Simulation summary

- In4Sr2Ba3 (#164), (10-11) slab, 9.2 Å thin film: WC (remark: doubtful: it includes the strain energy of another functional's geometry) surface energy γ 0.73 J m⁻²
- TaTi6SiC4 (#187), point defect V_{C}^× (site 1 of 2), 48-atom supercell, elemental reference states: LDA (remark: doubtful: it includes the strain energy of another functional's geometry) defect formation enthalpy ΔHf 2.42 eV
- L12 Pd3Sn (Pm-3m), Re substituting for Pd, 1 in 24: CAM-B3LYP calculated ε(lowest unoccupied) − ε(highest occupied) 0.000 eV
- CsPSSe2 (Immm), (110) surface, 22.7 Å film: HSE06 calculated lowest direct bandgap 2.487 eV
- NiCo2W (#119): vdW-DF-cx net spin moment 0.24 μ_B/atom
- NiPt2CoFe4 (#99), (110) slab, 7.5 Å thin film: r2SCAN net spin moment 2.02 μ_B/atom
- Zr2Mn2CGe2 (#139), (100) slab, 3.8 Å thin film: PBEsol WF 4.10 eV
- Ba5SrTa2N6 (Amm2): PBEsol calculated band-gap energy 0.47 eV
- ZnCdSc4O8 (#216), point defect Cd_{Sc}^×, 28-atom simulation cell: AM05+U (remark: doubtful: the moment doesn't fit the electron count, so bands are partly filled on this k-mesh) total spin moment ms of the cell 0.828 μ_B, largest local spin magnetic moment μ_spin 0.135 μ_B
- PtCo3Fe (#11), (010) slab, 7.2 Å thin film: r2SCAN mean nearest-neighbour (NN) spacing 2.419 angstrom, film thickness measured between the outermost atomic centers 5.543 angstrom, minimum distance between any two atoms 2.379 angstrom
- CaLiAs (#129), point defect Li_{Ca}^×, 24-atom supercell, elemental reference states: HSE06 (remark: doubtful: it includes the strain energy of another functional's geometry) defect formation enthalpy ΔHf 1.98 eV
- RhBi4 (P4/nbm): HSE12s calculated band-gap energy 0.00 eV; vs measured: RhBi4 (hexagonal): band gap 0 eV (a metal, no gap)
- AlNiCa (#57), (010) slab, 3.7 Å thin film: LDA electronic density of states near the Fermi level (within about 0.2 eV) 0.683 states/eV per atom
- AgRuSr2O6 (#146), point defect Ba_{Sr} (6-fold site), 1 out of 8: PBEsol total spin moment ms of the cell 4 μ_B, largest local spin magnetic moment μ_spin 0.746 μ_B
- PbCs2F2Cl2 (#139): HSE06 length of lattice vector a 4.926 angstrom, unit-cell parameter c 17.68 angstrom, mass density 4.504 g cm⁻³, mean nearest-neighbour (NN) spacing 2.868 angstrom, minimum distance between any two atoms 2.463 angstrom
- Rh2Mg2Sr (#139), point defect Ca_{Mg}, Ca doping level: 5.56%: TM electronic density of states near the Fermi level (within about 0.4 eV) 0.556 states/eV per atom
- Mo7Nb (#123), niobium-site vanadium, 1 out of 4: r2SCAN+SOC (remark: doubtful: it includes the strain energy of another functional's geometry) substitution energy -0.02 eV
- Ag4Sr2TeS3 (#38): HSE06 mean S–neighbor distance (4 nearest neighbors) 2.709 angstrom
- Li2CaHfF8 (I-4), neutral F vacancy (next to 1 Li), 24-atom cell: r2SCAN total spin moment ms of the cell 1 μ_B, largest local spin magnetic moment μ_spin 0.156 μ_B
- SnW2TaS8, point defect Se_{S} (next to 3 W) in a sheet, 1 out of 32: r2SCAN substitution energy 0.42 eV
- Ir3Si (#140), (101) slab, 10.9 Å thin film: mBEEF (remark: doubtful: it includes the strain energy of another functional's geometry) surface energy γ 2.59 J m⁻²
- BaZn2Si2 (I4/mmm), neutral Si-on-Zn antisite, 25-atom cell, from the pure elements: SevenNet-l3i5 (machine-learned potential) defect formation enthalpy ΔHf 0.64 eV
- LaCsTe2 (#160), (11-20) slab, 7.0 Å thin film: HISS calculated lowest direct bandgap 2.225 eV
- PdPbCs2Cl6 (#225), point defect Cu_{Pd}, 1 out of 4: r2SCAN length of lattice vector a 10.65 angstrom, ⟨d⟩ from the doped site to its 6 NNs 2.493 angstrom, relative change in mean atomic volume 1.370 %
- RhSeI (#11), two-dimensional (2D) nanosheet, 1 monolayer: r2SCAN+D3(BJ) formation energy from the elements -0.47 eV atom⁻¹
- FeCuSb (#160), (11-20) slab, 4.1 Å thin film: SOGGA net spin moment 1.04 μ_B/atom
- KInS2 (Pna21): MACE-MPA-0 (machine-learned potential) formation energy from the elements -0.93 eV atom⁻¹
- RuLaSbO6 (#149), (11-20) slab, 7.9 Å thin film: N12 net spin moment 0.22 μ_B/atom
- Ca2LiNSe (#123), point defect V_{N}^×, 40-atom simulation cell: HSE06 calculated max. energy gap near EF 0.954 eV, calculated ε(lowest unoccupied) − ε(highest occupied) 0.000 eV
- AgSrGe3 (#107), (100) slab, 9.1 Å thin film: r2SCAN surface energy γ 0.56 J m⁻²
- Ga3In3SeTe5 (#8), two-dimensional (2D) nanosheet, 2-layer-thick film: r2SCAN+D3(BJ) (remark: doubtful) electron affinity (EA) 3.65 eV
- Mn2Fe10Pt2CoNi (Imm2): PBEsol electronic density of states near the Fermi level (within about 0.4 eV) 0.949 states/eV per atom, DOS spin polarization near EF -16.67 %, largest local spin magnetic moment μ_spin 3.028 μ_B, enthalpy of mixing ΔH_mix from the Amm2 end members MnFe5PtCo and MnFe5PtNi 2.677 meV per atom